DFT results

r2SCAN run on a-InGaZnO4 cooled at a rate of 3 × 10¹² K/s, O atom (bonded to 3 In and 1 Zn; to 4 In without the defect; 3.20 Å from the defect) at an O vacancy (charge +2; the missing O was bonded to 1 In, 1 Ga and 2 Zn; nearest metals Zn at 2.2 Å, In at 2.5 Å, Ga at 2.7 Å, Zn at 3.0 Å and In at 3.5 Å) (remark: not checked against measurements; a learned potential made the glass; includes a lasting rearrangement of the glass; without the cell's charged background, about 0.2 eV higher per unit of positive charge; with the core hole its sign may differ) finished: initial-state O 1s binding-energy shift (relative to its element's mean in the defect-free film) = 0.50 eV, initial-state O 1s binding-energy shift (relative to the same atom without the defect) = -0.27 eV
LAK on r²SCAN geometries run on a-Ga-Zn-O (cation ratio Ga:Zn = 2:1), H atom (neighbours Ga at 1.71 Å (which has 3 O), Ga at 1.72 Å (4 O); nearest O at 2.50 and 2.54 Å) at an O vacancy holding one H (charge 0; as H on metal; the missing O was bonded to 3 Ga; nearest metals Ga at 1.7 Å, Ga at 1.9 Å, Ga at 2.2 Å, Zn at 3.1 Å and Ga at 3.1 Å) (remark: not checked against measurements; a learned potential made the glass; this form is never the stable one in HSE06) finished: isotropic ¹H hyperfine coupling = 135 MHz, principal ¹H hyperfine value (smallest in size) = 125 MHz, principal ¹H hyperfine value (middle in size) = 126 MHz, principal ¹H hyperfine value (largest in size) = 155 MHz